DFT results

r2SCAN ΔSCF on r2SCAN+rVV10 geometries gives an O atom (in CO; bonded to C) of reacted COS (split into CO (on Ru) and S (on Ru)) on Ru(0001) slab with an ordered (2×2) overlayer of O adatoms in threefold hcp positions (¼ monolayer) (θ = 0.99 nm⁻²) (remark: not checked against measurements; other products may be lower) an O 1s binding energy plus the adsorbate-free surface's work function minus the 1s binding energy of O bonded to C in gaseous COS of -3.37 eV, an initial-state part of BE(O 1s) + Φ(adsorbate-free surface) − BE(1s of C-bonded O in COS gas) of -0.07 eV and an electronic relaxation part of the work-function-corrected oxygen 1s XPS shift vs. O attached to C in COS vapour (Φ of the adsorbate-free surface added) of -3.30 eV. r2SCAN ΔSCF predicts that the chlorine–oxygen complex (Cl_{Se}–O_{Se}) in 2H-tungsten diselenide (2H polytype, at the measured lattice, charge +1, atom: O with 3 W at 2.06 to 2.07 Å, part of the defect) (remark: such values missed their lab check) has an O 1s core-level shift with respect to O_Se in the 0 charge state of 0.60 eV, an initial-state O 1s binding-energy shift with respect to the O_Se defect with charge 0 of 0.56 eV and a final-state contribution to the O 1s core-level shift relative to O on the Se site in charge state 0 of 0.04 eV. r2SCAN ΔSCF on HSE06 geometries predicts that an O atom (bonded to 3 Al at 1.76 to 2.01 Å; 1.3 Å into the amorphous Al2O3 from the interface) in a stack of orthorhombic Hf0.5Zr0.5O2(100) slab supported on non-crystalline Al2O3 (remark: atoms' shifts narrowly missed their lab check; one small model of the interface; the alloy is an ordered stand-in; includes this model's interface dipole) has an O 1s core-level shift (CLS) from the average BE inside the orthorhombic Hf0.5Zr0.5O2 layer of 1.10 eV. r2SCAN ΔSCF on r2SCAN+rVV10 geometries predicts that an O atom (bonded to H and C; accepting an H bond from O, donating an H bond to O) of intact adsorbed acetylacetone (enol) on amorphous Al2O3 with 7.2 OH per nm² (coverage 0.90 per nm²) (remark: not checked against measurements; one small patch, and a learned potential made the glass; the surface is metastable, as it has a lower form) has a core-level O 1s binding-energy shift (relative to O bonded to H and C in gaseous Hacac) of 0.60 eV, an initial-state part of the O 1s shift (relative to O bonded to H and C in gaseous Hacac) of 1.49 eV and a final-state (screening) part of the O 1s shift (relative to O bonded to H and C in gaseous Hacac) of -0.89 eV. HSE06 ΔSCF on r2SCAN geometries predicts that an O atom (neighbours Ga at 1.86 Å (which has 4 O), Ga at 1.86 Å (3 O), In at 2.11 Å (5 O); 2.97 Å from the defect) at interstitial H (charge -1; as H on metal; nearest metals Ga at 1.5 Å and In at 3.3 Å) in amorphous InGaZnO4 with a low mass density of 4.75 g cm⁻³ (remark: not checked against measurements; a learned potential made the glass; usually not the lowest form at this charge; without the cell's charged background, about 0.2 eV higher per unit of positive charge) has a ΔBE(O 1s) relative to the O mean in the defect-free film of 0.16 eV. HSE06 ΔSCF on r2SCAN geometries predicts that an O atom (neighbours In at 2.05 Å (which has 5 O), In at 2.07 Å (5 O), In at 2.14 Å (4 O); 2.44 Å from the defect) at an O vacancy (charge 0; the missing O was bonded to 4 In; nearest metals In at 1.6 Å, In at 2.0 Å, In at 2.2 Å, In at 2.6 Å and Ga at 3.7 Å) in a-In–Ga–Zn–O with cation ratio In:Ga:Zn = 4:1:1 (remark: not checked against measurements; a learned potential made the glass; it may ionize in a larger cell) has a ΔBE(O 1s) relative to the O mean in the defect-free film of -0.38 eV. r2SCAN ΔSCF on r2SCAN+rVV10 geometries gives an O atom (in C2H3O2; bonded to C, and to 2 La of the surface; one of 2 alike) of reacted acetic acid (split into C2H3O2 (on La) and H (on O)) on bare hexagonal La2O3(0001) (coverage 0.83 per nm²) (remark: not checked against measurements; other products may be lower; a little less sure, as it converged slowly) a ΔBE(O 1s) vs. O bonded to C in AcOH(g) of -1.87 eV and a core-hole screening part of the O 1s CLS relative to O bonded to C in an isolated AcOH molecule of -1.88 eV. HSE06 ΔSCF predicts that an O atom (bonded to 2 Si at 1.60 to 1.70 Å with an angle of 152°; 2.3 Å from the defect's centre; 1.0 Å into the amorphous SiO2 from the Si/SiO2 interface at the channel's upper face) at interstitial H (charge -1; 0.9 Å into the amorphous SiO2 from the Si/SiO2 interface at the channel's upper face) in a stack of film of HfO2 on SiO2-covered Si(001) (remark: atoms' shifts narrowly missed their lab check; one small model of the interface) has an O 1s binding energy shift with respect to the average peak position within the amorphous SiO2 on top of the channel without the defect of -1.73 eV. PBEsol ΔSCF on r2SCAN+rVV10 geometries predicts that an O atom (bonded to H and C, and to In of the surface) of intact adsorbed MeOH on clean (110) surface of InP (θ = 0.68 nm⁻²) (remark: not checked against measurements) has an O 1s XPS chemical shift referenced to gaseous methanol (O bonded to H and C) of -0.94 eV. r2SCAN ΔSCF on HSE06 geometries predicts that an O atom (bonded to 2 Ga at 1.93 to 1.99 Å and 2 Zn at 2.11 Å; 3.9 Å from the defect's centre; 3.9 Å into the amorphous InGaZnO4 from the interface) at N on O's site with added H (charge 0; 0.6 Å into the amorphous InGaZnO4 from the interface) in a stack of atomistic model 2 of the all-amorphous SiO2-on-InGaZnO4 stack (remark: atoms' shifts narrowly missed their lab check; one small model of the interface) has an O 1s core-level shift relative to the same atom in the defect-free structure of -0.02 eV. HSE06 ΔSCF on r2SCAN geometries predicts that an O atom (neighbours Zn at 2.01 Å (which has 4 O), In at 2.14 Å (5 O), In at 2.21 Å (6 O), In at 2.23 Å (5 O)) in amorphous In-Ga-Zn oxide (In:Ga:Zn = 3:1:2) (defect-free, quenched sample 4) (remark: not checked against measurements; a learned potential made the glass) has a ΔBE(O 1s) relative to the O mean in the defect-free film of 0.31 eV. HSE06 ΔSCF gives an O atom (bonded to 2 Si at 1.61 Å with an angle of 144°; 4.6 Å from the defect's centre; 4.7 Å into the amorphous SiO2 from the interface) at an O vacancy (charge 0; 4.0 Å into the amorphous SiO2 from the interface) in a stack of SiO2 on (11-20) 4H-SiC (remark: atoms' shifts narrowly missed their lab check; one small model of the interface) an O 1s core-level shift relative to the same atom in the defect-free structure of -0.03 eV.